Calculated properties

Q: What does r²SCAN give for La2 Pd3 Pt1 Sn2 [P3m1]?
A: The electronic density of states N(EF) with SO coupling is 0.60 per eV per atom.

Task: estimate the r²SCAN result for δ-Ti3Hg [Pm-3m].
Answer: electronic density of states N(EF) with SO coupling 0.60 per eV per atom

Q: What does r2SCAN+rVV10 give for Au1 Ir2 Te3 Y6 [C2/m]?
A: The electronic density of states N(EF) with SO coupling is 0.43 per eV per atom.

Q: What does r²SCAN give for Cu2 Mn1 S4 Tl2 [C2/m]?
A: The electronic density of states N(EF) with SO coupling is 0.33 per eV per atom.